| Compound | System | Method | Remark | Lowest zone-center optical phonon (40-atom cell, no LO-TO splitting) [cm-1] | Highest zone-center optical phonon (40-atom cell, no LO-TO splitting) [cm-1] |
|---|---|---|---|---|---|
| perovskite BaTiO3 with 4 Pb for Ba in 8 formula units | one quasi-random cell, stress-free, space group P42mc | PBEsol | not checked against measurements | 51 | 788 |
| Pb-alloyed SrTiO₃ perovskite with 6 Pb on the Sr sublattice per 8 formula units | single SQS, zero stress, space group P4mm | PBEsol | not checked against measurements | 53 | 810 |